Calculated properties

Au2Zn3Sn2 (P63/mmc)
functional: DFT-r2SCAN
⟨V_Bader⟩(Au): 23.6 Å^3
⟨V_Bader⟩(Zn): 15.1 Å^3
⟨V_Bader⟩(Sn): 22.9 Å^3

SrCdPF (#129)
functional: DFT-r2SCAN
⟨V_Bader⟩(Sr): 17.9 Å^3
⟨V_Bader⟩(Cd): 18.9 Å^3
⟨V_Bader⟩(P): 29.7 Å^3
⟨V_Bader⟩(F): 14.5 Å^3

BaMgAgAl (#160)
functional: DFT-r2SCAN
⟨V_Bader⟩(Ba): 34.2 Å^3
⟨V_Bader⟩(Mg): 9.8 Å^3
⟨V_Bader⟩(Ag): 38.3 Å^3
⟨V_Bader⟩(Al): 35.9 Å^3

Co2GaGe (#123)
functional: DFT-r2SCAN
⟨V_Bader⟩(Co): 11.4 Å^3
⟨V_Bader⟩(Ga): 11.2 Å^3
⟨V_Bader⟩(Ge): 13.1 Å^3

Sr2MnPt3Sn4 (#115)
functional: DFT-r2SCAN
⟨V_Bader⟩(Sr): 19.4 Å^3
⟨V_Bader⟩(Mn): 16.6 Å^3
⟨V_Bader⟩(Pt): 28.3 Å^3
⟨V_Bader⟩(Sn): 23.4 Å^3

Mg2PdAu (#123)
functional: DFT-r2SCAN
⟨V_Bader⟩(Mg): 5.6 Å^3
⟨V_Bader⟩(Pd): 26.7 Å^3
⟨V_Bader⟩(Au): 28.5 Å^3

Ni2NbAl (P63/mmc)
functional: DFT-r2SCAN
⟨V_Bader⟩(Ni): 16.6 Å^3
⟨V_Bader⟩(Nb): 14.0 Å^3
⟨V_Bader⟩(Al): 6.5 Å^3

AcMgTlH (P4/nmm)
functional: DFT-r2SCAN
⟨V_Bader⟩(Ac): 27.1 Å^3
⟨V_Bader⟩(Mg): 9.3 Å^3
⟨V_Bader⟩(Tl): 46.6 Å^3
⟨V_Bader⟩(H): 10.0 Å^3

Cu15ZnAl4 (#123)
functional: DFT-r2SCAN
⟨V_Bader⟩(Cu): 13.4 Å^3
⟨V_Bader⟩(Zn): 11.7 Å^3
⟨V_Bader⟩(Al): 7.2 Å^3

YSnGe (Cmcm)
functional: DFT-r2SCAN
⟨V_Bader⟩(Y): 16.6 Å^3
⟨V_Bader⟩(Sn): 28.6 Å^3
⟨V_Bader⟩(Ge): 26.5 Å^3

Sc4GaS2 (#63)
functional: DFT-r2SCAN
⟨V_Bader⟩(Sc): 13.2 Å^3
⟨V_Bader⟩(Ga): 34.4 Å^3
⟨V_Bader⟩(S): 24.9 Å^3

La8CuAg2 (#12)
functional: DFT-r2SCAN
⟨V_Bader⟩(La): 30.3 Å^3
⟨V_Bader⟩(Cu): 29.5 Å^3
⟨V_Bader⟩(Ag): 33.8 Å^3

PdPtCuIn (I-4m2)
functional: DFT-r2SCAN
⟨V_Bader⟩(Pd): 16.3 Å^3
⟨V_Bader⟩(Pt): 19.4 Å^3
⟨V_Bader⟩(Cu): 11.6 Å^3
⟨V_Bader⟩(In): 14.0 Å^3

AgC12N2H8Cl (C2)
functional: r²SCAN+rVV10
⟨V_Bader⟩(Ag): 22.1 Å^3
⟨V_Bader⟩(C): 9.9 Å^3
⟨V_Bader⟩(N): 13.2 Å^3
⟨V_Bader⟩(H): 6.3 Å^3
⟨V_Bader⟩(Cl): 31.6 Å^3

MnFeRuGe (#216)
functional: DFT-r2SCAN
⟨V_Bader⟩(Mn): 10.1 Å^3
⟨V_Bader⟩(Fe): 11.4 Å^3
⟨V_Bader⟩(Ru): 16.2 Å^3
⟨V_Bader⟩(Ge): 13.4 Å^3

La2AgInSe5 (#36)
functional: r²SCAN+rVV10
⟨V_Bader⟩(Ag): 19.7 Å^3
⟨V_Bader⟩(La): 21.8 Å^3
⟨V_Bader⟩(In): 17.3 Å^3
⟨V_Bader⟩(Se): 29.3 Å^3